Simulation summary

PBEsol ΔSCF on r²SCAN geometries gives technetium replacing indium (Tc_In) in indium phosphide (InP) (charge 0, atom: P with 1 Tc at 2.30 Å and 3 In at 2.60 Å, 2.3 Å from the defect) (remark: such values missed their lab check, which had only other elements; one k-point can split like atoms by about 0.3 eV) a P 2p core-level binding energy shift from the defect-free crystal of 0.12 eV.